DFT results

Formula  Space group  Functional  Result
Ag2 S3 Si1  P21/c  r²SCAN  donor level depth E_C − E_D (hydrogenic model) 40.6 meV; donor Bohr radius 17.6 Å; ε_static (point-charge screening) 10.3
high-temperature clinoenstatite (MgSiO3)  C2/c  r²SCAN  donor level depth E_C − E_D (hydrogenic model) 199.9 meV; donor Bohr radius 5.8 Å; ε_static (point-charge screening) 6.4
In2TeS4  I4/m  r2SCAN+rVV10  donor level depth E_C − E_D (hydrogenic model) 18.3 meV; donor Bohr radius 24.4 Å; ε_static (point-charge screening) 16.1
Cu1 S2 Sc1  P3m1  r²SCAN  donor level depth E_C − E_D (hydrogenic model) 49.1 meV; donor Bohr radius 8.1 Å; ε_static (point-charge screening) 17.6
Ag1 Ga1 Hg2 S4  I-42m  r²SCAN  donor level depth E_C − E_D (hydrogenic model) 4.2 meV; donor Bohr radius 99.0 Å; ε_static (point-charge screening) 17.5
chalcopyrite BeGeAs2  -  r²SCAN  donor level depth E_C − E_D (hydrogenic model) 30.6 meV; donor Bohr radius 19.2 Å; ε_static (point-charge screening) 12.2
MgSiAsP  I212121  r²SCAN  donor level depth E_C − E_D (hydrogenic model) 45.2 meV; donor Bohr radius 15.2 Å; ε_static (point-charge screening) 10.5
Ba2 O8 Sn3  C2/m  r²SCAN  donor level depth E_C − E_D (hydrogenic model) 72.2 meV; donor Bohr radius 10.2 Å; ε_static (point-charge screening) 9.9
Al2 In1 P3  Cc  r2SCAN+rVV10  donor level depth E_C − E_D (hydrogenic model) 49.1 meV; donor Bohr radius 13.8 Å; ε_static (point-charge screening) 10.4
As1 In1 Se1  Pnma  r2SCAN+rVV10  donor level depth E_C − E_D (hydrogenic model) 21.3 meV; donor Bohr radius 26.3 Å; ε_static (point-charge screening) 12.5
ordered InSb0.5P0.5  I-42d  r2SCAN+rVV10  donor level depth E_C − E_D (hydrogenic model) 2.3 meV; donor Bohr radius 205.2 Å; ε_static (point-charge screening) 15.1
orthorhombic SrZrO3  Pnma  r²SCAN  donor level depth E_C − E_D (hydrogenic model) 12.8 meV; donor Bohr radius 15.6 Å; ε_static (point-charge screening) 35.6
ordered MgGeAs1.5P0.5  C2  r²SCAN  donor level depth E_C − E_D (hydrogenic model) 13.6 meV; donor Bohr radius 45.0 Å; ε_static (point-charge screening) 11.7
ZnBe3Te4  P-43m  r2SCAN+rVV10  donor level depth E_C − E_D (hydrogenic model) 60.4 meV; donor Bohr radius 13.6 Å; ε_static (point-charge screening) 8.8
Al2 Cd1 Ge1 N4  Pmn21  r²SCAN  donor level depth E_C − E_D (hydrogenic model) 44.1 meV; donor Bohr radius 17.4 Å; ε_static (point-charge screening) 9.4
Mg2TeSe  R3m  r2SCAN+rVV10  donor level depth E_C − E_D (hydrogenic model) 65.9 meV; donor Bohr radius 15.5 Å; ε_static (point-charge screening) 7.1
O4 Sn2 Ti1  P42/mbc  GGA-PBEsol  donor level depth E_C − E_D (hydrogenic model) 12.8 meV; donor Bohr radius 11.8 Å; hydrogenic acceptor level depth E_A − E_V 6.2 meV; orbit radius of an acceptor-bound hole in the hydrogenic model 23.4 Å; ε_static (point-charge screening) 50.6
AgInSiSe4  I-4  r²SCAN  donor level depth E_C − E_D (hydrogenic model) 30.1 meV; donor Bohr radius 24.3 Å; ε_static (point-charge screening) 9.9
ordered ZnGe0.5Si0.5P2  I-4  r²SCAN  donor level depth E_C − E_D (hydrogenic model) 57.5 meV; donor Bohr radius 10.6 Å; ε_static (point-charge screening) 11.7
LiAgI2  P3m1  r2SCAN+rVV10  donor level depth E_C − E_D (hydrogenic model) 134.5 meV; donor Bohr radius 10.0 Å; ε_static (point-charge screening) 5.5
ordered In0.5Ga0.5Se0.5S0.5  R3m  r2SCAN+rVV10  donor level depth E_C − E_D (hydrogenic model) 28.2 meV; donor Bohr radius 29.0 Å; ε_static (point-charge screening) 8.8
ordered Ga0.5Al0.5N  Pna21  r²SCAN  donor level depth E_C − E_D (hydrogenic model) 51.0 meV; donor Bohr radius 15.7 Å; ε_static (point-charge screening) 9.0
O9 Ta3 Y1  P21  r²SCAN  donor level depth E_C − E_D (hydrogenic model) 17.5 meV; donor Bohr radius 10.6 Å; ε_static (point-charge screening) 38.7
alpha-BaZn2As2  Pnma  r²SCAN  donor level depth E_C − E_D (hydrogenic model) 12.2 meV; donor Bohr radius 24.9 Å; ε_static (point-charge screening) 22.6
ordered Ga0.875Al0.125As  F-43m  r²SCAN  donor level depth E_C − E_D (hydrogenic model) 5.0 meV; donor Bohr radius 109.2 Å; ε_static (point-charge screening) 13.1
Bi2 S5 Sr2  P-3m1  r²SCAN  donor level depth E_C − E_D (hydrogenic model) 19.0 meV; donor Bohr radius 14.3 Å; ε_static (point-charge screening) 27.9
Ag1 Ba2 O4 Sc1  P4/mmm  r²SCAN  donor level depth E_C − E_D (hydrogenic model) 133.3 meV; donor Bohr radius 3.4 Å; ε_static (point-charge screening) 18.1
Au1 K3 Se2  R-3c  r2SCAN+rVV10  donor level depth E_C − E_D (hydrogenic model) 253.1 meV; donor Bohr radius 5.1 Å; ε_static (point-charge screening) 6.1
ordered Sn0.875Ge0.125O2  Immm  r²SCAN  donor level depth E_C − E_D (hydrogenic model) 25.2 meV; donor Bohr radius 23.9 Å; ε_static (point-charge screening) 11.9
AgIn5Te8  P-42m  r2SCAN+rVV10  donor level depth E_C − E_D (hydrogenic model) 9.6 meV; donor Bohr radius 59.6 Å; ε_static (point-charge screening) 12.5
Nb1 Se4 Tl3  I-43m  r2SCAN+rVV10  donor level depth E_C − E_D (hydrogenic model) 72.2 meV; donor Bohr radius 5.9 Å; ε_static (point-charge screening) 18.6
Ca1 Si1 Sr1  Pnma  r²SCAN  donor level depth E_C − E_D (hydrogenic model) 8.5 meV; donor Bohr radius 33.6 Å; ε_static (point-charge screening) 24.5